Calculated properties

Crystal; Symmetry; System; Method; Remark; Result
a-HfO2 (6.7 OH/nm²); -; "Si atom (in I3Si; bonded to 3 I, and to O of the surface) of reacted SiI4 (split into I3Si (on O) and I (on Hf)), coverage 0.84 per nm²"; HSE06 ΔSCF on r²SCAN+rVV10 geometries; "not checked against measurements; one small patch, and a learned potential made the glass; other products may be lower"; EB(Si 2p3/2) − EB(Si 2p3/2 of Si bonded to 4 I in gas-phase SiI4) -1.88 eV
threefold-coordinated Si atom bonded to two Si and one O, close to the interface of HfO2/SiO2 on Si(001); -; 0.6 Å into the Si from interface 1, the upper (001) face of Si against SiO2, total charge 0, reaction: Si• + HCl → Si-Cl + H; r²SCAN+rVV10; "one path at one site in one model; not checked against measurements"; total-energy change from separated reactants to separated products 0.38 eV
wurtzite-structure Al0.67Sc0.33N with 16.7% of its cation sites occupied by Y; -; (0001) film at -1% biaxial strain, one quasi-random Al24Sc16Y8N48 cell, uniform polarization reversal through the layered hexagonal structure; DFT-LDA; not checked against measurements; "polarisation switching barrier 167.8 meV per formula unit; E_reversed − E_initial (dopants fixed in place) -0.2 meV per formula unit"
reaction Al(CH3)3I* → Al(CH3)2I* + CH3* on Al-terminated D0₂₃-ZrAl3(110); -; -; rev-vdW-DF2; "this method puts whole depositions too far uphill; an adsorbate has partly split"; surface reaction energy ΔE, each adsorbate in its own cell -0.43 eV
As substituting for Si at the Σ3 (112)[1-10] symmetric tilt grain boundary in diamond-cubic Si; -; substituting for Si 0.9 Å from the boundary plane, charge 0, one solute atom per 1.45 nm²; DFT (r2SCAN); "not checked against measurements; a carrier is delocalized, so it depends on the cell's size"; ΔE_seg (bulk Si substitutional reference, negative = exothermic segregation) -0.07 eV
the fifth transition state in the aqueous cleavage of the Si-N bond of SiF3-NHSiH3 (a cluster model of silicon nitride) by H3PO4; -; "4 further explicit waters, etchant at 1 mol/L, associative path; at this point: Si-N breaks"; B3LYP-D4/C-PCM; -; "Si–N(leaving group) distance 3.369 Å; modulus of the imaginary frequency ωi 51 cm⁻¹"
H-precovered 4H-SiC(0001) surface with bilayer steps, bare only where the reaction needs open sites; -; "reaction SiF4(g) → SiF3* + F* (dissociative adsorption; SiF3 goes to the C atom and F to the Si atom) at an atom of a step's edge and the lower terrace's nearest (bare C and bare Si), 2.62 nm² cell"; r²SCAN+rVV10; -; "change in zero-point energy on adsorption, before reaction 0.01 eV; ΔZPE of reaction (separated reactants → product) 0.07 eV"
Al substituting for Si at the (114)[1-10] symmetric tilt grain boundary in C11b WSi2; -; substituting for Si 3.0 Å from the boundary plane, one solute atom per 0.82 nm²; DFT (r2SCAN); not checked against measurements; solute binding energy relative to a substitutional site in bulk WSi2, negative if bound 0.15 eV
rhombohedral LaAlO3; R-3c; S migration by the interstitial mechanism, path: the lowest for long-range travel along one line, charge +2; DFT (r2SCAN); "rough, as the host's stress is far from linear; a rival form or path lies close; an unconfirmed saddle; not checked against measurements"; "volume of migration, defined as +∂Em/∂p 4.3 Å^3; dE_m/dε for in-plane biaxial strain, (001) plane (ε > 0 in tension) -147 meV/%; smallest signed change in migration barrier per unit tensile strain over all orientations, uniaxial stress along [100] -102 meV/%; maximum strain derivative of the migration barrier over orientations, uniaxial stress along [100] (tensile strain positive) 21 meV/%"
bare Nb(110) following iodine adsorption, 6.5 × 10¹⁴ cm⁻² I added; -; 0.92 nm² cell; r²SCAN+rVV10; from a provisional projection; "average back-bond ICOHP to Nb before surface modification (bonds that stay intact, surface Nb that receives 1 added I) -2.13 eV; back-bond strength as mean ICOHP after modification, intact Nb–Nb bonds of surface Nb bonded to 1 added I -2.09 eV"
orthorhombic Ni2Si; Pnma; Ta at an interstitial site (Ta_i); optB86b-vdW on r²SCAN geometries; "not checked against measurements; the whole cell distorts, so it may depend on the cell's size; it pushes an atom of Ni off its site"; heat of solution of Ta from bulk tantalum 3.57 eV
(0001)-oriented hexagonal La2O3 with a hydroxylated surface carrying 10.0 OH sites per nm²; -; "surface O atom (bonded to O and 3 La; 2.7 Å below the adsorbate-free surface's top heavy atom) beside reacted ClF3 (split into ClF2 (on La) and F (on La)), coverage 0.83 per nm²"; HSE06 ΔSCF on r²SCAN+rVV10 geometries; "its lab check passed, but had no case like this; one of several forms of this termination; the surface is metastable, as it has a lower form; the substrate's O line converged slowly; other products may be lower; a little less sure, as it converged slowly"; XPS chemical shift of O 1s from the substrate component 3.05 eV
bond-breaking step HCOOH* → CHOH* + oxygen adatom on molybdenum (110) with a preadsorbed (CH3)3CN density of 1.7 nm⁻²; -; 1.75 nm² cell; optB88-vdW//rev-vdW-DF2; not checked against measurements; surface reaction energy ΔE, each adsorbate in its own cell -1.17 eV
gas-phase dissociative ionization e⁻ + SiEt(NMe2) → SiEt + NMe2⁺ (rearranged) + 2 e⁻; -; -; r²SCAN-D4//ωB97X-D3(BJ); not checked against measurements; thermochemical reaction threshold ΔE(0 K) 9.75 eV
rutile-type TiO2 with 1 C substituted for Ti per 16 formula units; -; stress-free, space group Cm, the ideal rutile cell's axes a ≤ b, single domain at 0 K and fixed strain; DFT-LDA; "the same calculation in r2SCAN+rVV10 missed its lab check; the cell is polar, so this may be a frozen ferroelectric's response; undoped rutile TiO2 comes out much too soft"; "c-axis relative permittivity between −1 and +1 MV/cm 138; polarization change ΔP along c under an applied field of 1 MV/cm 12.16 μC cm⁻²; energy-storage density W at E = 1 MV/cm (E ∥ c) 5.69 J/cm³"
the gas-phase protolysis SiH2(CH3)2 + H2 → SiH3CH3 + CH4; -; -; CCSD(T)//ωB97X-D3(BJ); -; enthalpy of reaction at 298 K -15.2 kJ/mol
fragmentation of surface-bound AlCp(CH3CH(CH2)CH3)2 into Al(CH3CH(CH2)CH3)2 and cyclopentadienyl adsorbates on the aluminum/iridium-terminated (110) facet of IrAl; -; -; rev-vdW-DF2; "this method missed its lab check; an adsorbate's ring lies on the surface, and has nearly left its metal"; reaction barrier measured from the adsorbed reactant 0.38 eV
amorphous oxide with a metal composition of In:Ga:Zn = 2:1:2; -; "O atom (bonded to 2 In and 1 Zn; 2.95 Å from the defect) at an O vacancy (charge +2; the missing O was bonded to 2 In, 1 Ga and 1 Zn; nearest metals Zn at 2.0 Å, Ga at 2.5 Å, In at 2.6 Å, In at 2.7 Å and Ga at 2.8 Å)"; HSE06 on r²SCAN geometries; "such values missed their lab check; a learned potential made the glass"; C_Q(¹⁷O) 5.75 MHz
an extra Br atom in amorphous TaN; -; mean over cells, without zero-point energy; RPBE on rescaled r²SCAN geometries; "not checked against measurements; a site's energy may be too low, if the glass itself settled; a most stable site has a host atom moved to another place, and a lower one may have been missed; a cell of the glass isn't fully settled; a learned potential made the glass"; lowest site solution energy per atom referenced to gaseous Br2 0.58 eV
fluorinated rutile SnO2(110), with 9.3 F per nm²; -; reaction Sn(Me2amd)* + 3 F* → Sn vacancy + SnF3(Me2amd)(g) (Me2amd = N,N'-dimethylacetamidinate) at a top Sn atom (originally bonded to 5 O and 1 F), 1.29 nm² cell; rev-vdW-DF2//r²SCAN+rVV10; "not checked against measurements; sensitive to the slab's thickness"; etch product desorption energy 4.27 eV
α-cristobalite SiO2(101) with 4.9 single silanols per nm²; -; "reaction O-Co(EtCp)* + H2O → O-Co(OH)* + EtCpH (co-reactant's ligand exchange; following O-H* + Co(EtCp)2 → O-Co(EtCp)* + EtCpH; the grafted Co is bonded to one O and one OH of the surface), 1.63 nm² cell"; ωB97M-V//r²SCAN+rVV10; "r2SCAN+rVV10 missed its lab check on barriers; a spin crossing wasn't calculated"; "saddle-point energy relative to the separated reactants 0.42 eV; reverse barrier from the adsorbed products 0.66 eV"
amorphous InGaO_x (In/Ga = 1/2); -; "O atom (neighbours Ga at 1.83 Å (which has 4 O), Ga at 1.90 Å (3 O), In at 2.11 Å (5 O); 2.42 Å from the defect) at an O vacancy holding one H (charge +1; as H on metal; the missing O was bonded to 1 In and 2 Ga; nearest metals Ga at 1.7 Å, In at 2.2 Å, Ga at 2.4 Å, In at 3.2 Å and Ga at 3.6 Å)"; r²SCAN ΔSCF; "not checked against measurements; a learned potential made the glass; without the cell's charged background, about 0.2 eV higher per unit of positive charge"; O 1s binding energy relative to the average for oxygen in the defect-free film 0.83 eV
the gas-phase oxygen transfer Co(CH2CHCH2)(CO)2 + N2O → CoO(CH2CHCH2)(CO)2 + N2; -; -; r²SCAN-D4//ωB97X-D3(BJ); "the same calculation in ωB97M-V missed its lab check on activation energies; a far lower saddle may exist"; ΔH‡(298 K) relative to separated reactants on the triplet surface 114.5 kJ/mol
the reaction Ti(N(CH3)2)3(Cp)* → Ti(N(CH3)2)2(Cp)* + N(CH3)2* on Si-terminated C54-TiSi2(111) precovered with 8.8 Si per nm²; -; 1.82 nm² cell; RPBE//rev-vdW-DF2; "the surface itself rearranges; the search may have missed a lower arrangement of the layer"; "ETS − E(gas-phase reactant) 1.00 eV; transition-state destabilisation relative to the clean surface, both energies referenced to the gas (positive = less stable) -0.12 eV"